Calculated properties

Formula, System, Functional, Remark, Dopant segregation energy referenced to the film's central layers (negative when segregation is favoured) [eV per Si]
unsupported 6-cation-layer Hf0.5Zr0.5O2 (-111) slab cleaved from the monoclinic P21/c phase, "Hf and Zr in alternate planes, 2×1 cell, bare, doped with 1 Si for Hf per 88 Å² cell, dopants in the second cation layer", PBEsol on r2SCAN+rVV10 geometries, the same calculation in r2SCAN+rVV10 missed its lab check, -0.021